Calculated properties

A-type Sc2O3 by GGA-PBEsol -> lowest optical phonon at the zone centre (negative if imaginary) 186.9 cm⁻¹, mean electronic relative permittivity 5.195, long-wavelength refractive index (mean over directions) 2.279, birefringence (extraordinary less ordinary index) -0.107; vs experimental value: Sc2O3 (Ia-3): electronic permittivity 3.96 (square of refractive index), refractive index 1.88 (at 550 nm)
Sb2B2P3As in P3m1 by HSE06 hybrid DFT -> lowest optical phonon at the zone centre (negative if imaginary) 15.69 cm⁻¹
Ti3NbCN3 in Amm2 by GGA-PBEsol -> lowest optical phonon at the zone centre (negative if imaginary) 154.9 cm⁻¹
IrGe in P63mc by HSEsol -> lowest optical phonon at the zone centre (negative if imaginary) -34.85 cm⁻¹
Nb2MnFeIr2Al2 in P-4m2 by GGA-PBEsol -> lowest optical phonon at the zone centre (negative if imaginary) 111.9 cm⁻¹
Li5AgCu in Imm2 by r2SCAN meta-GGA -> lowest optical phonon at the zone centre (negative if imaginary) 28.79 cm⁻¹
TaWCo6 in Pmm2 by PET-OMat-S (machine-learned potential) -> lowest optical phonon at the zone centre (negative if imaginary) 102.6 cm⁻¹
Sc8AsP5Te2 in Immm by SevenNet-l3i5 (machine-learned potential) -> lowest optical phonon at the zone centre (negative if imaginary) 76.50 cm⁻¹